First-principles data

fcc Ag(111) / bcc W(110) junction, bottom-to-top order, commensurate at 14:15 surface unit cells, ≤1.6% strain, close-packed directions aligned by RPBE (remark: the same calculation in r2SCAN missed its lab check; an idealized interface) -> W_ad (W on Ag) 2.06 J m⁻²